Calculated properties

ωB97M-V//ωB97X-D3(BJ) run on gas-phase electron-impact dissociative ionization PO₂H + e⁻ → O⁺ + P(O)H + 2e⁻ (remark: not checked against measurements) finished: thermodynamic energy threshold E_thr at 0 K = 19.51 eV
HISS run on chlorine interstitial defect in a-In-Ga-O, In/Ga = 1/1, where at net charge -1 it sits as a chloride ion forming a 2.52 Å Cl–Ga bond plus 2.70 Å and 2.80 Å Cl–In bonds, electron chemical potential at the CBM, referred to (1/2)Cl₂ (remark: a learned potential made the glass; not checked against measurements; one site in one model) finished: ΔEf (charge -1) = 0.16 eV
HSE06-D3//r2SCAN+rVV10 run on NH2 adsorbed on amorphous SiO2 with 4.1 F per nm², coverage 0.69 per nm², intact (remark: not checked against measurements; one small patch, and a learned potential made the glass; the surface is metastable, as it has a lower form) finished: adsorption energy, negative when adsorption is favourable = -0.36 eV
r2SCAN with semicore states run on low-density amorphous InGaZnO₄ (5.24 g/cm³), O atom (bonded to 3 In at 2.07 to 2.12 Å), pristine structure from quench run 1 (remark: such values missed their lab check; a learned potential made the glass) finished: electric quadrupole coupling constant C_Q of the O-17 nucleus = 4.71 MHz